formation of H3Si–SnHCl–I by insertion of SnHCl into H3Si–I by OrbMol (a learned potential, on PBE0 structures) => E_bind of the complex 38.79 kJ/mol, overall reaction energy -77.80 kJ/mol
formation of H3Si–SiCl(NH2)–I by insertion of SiCl(NH2) into H3Si–I by CCSD(T) at the basis limit => E_bind of the complex 11.43 kJ/mol, energy barrier of the insertion reaction 50.18 kJ/mol, overall reaction energy -127.70 kJ/mol